{"compound": "Ag1 Al6 Ni1 Ru2", "space_group": "Amm2", "system": "point defect V_Ru^0 (next to 9 Al, 1 Ni and 4 Ru), 30-atom supercell, elemental reference states", "method": "OFR2", "remark": "doubtful: it includes the strain energy of another functional's geometry", "formation energy [eV]": 1.99}
{"compound": "Al5 Cu1 Ni2", "space_group": "R3m", "system": "point defect V_Al^0 (site 2 of 5), 32-atom supercell, elemental reference states", "method": "r2SCAN+rVV10", "formation energy [eV]": 0.92}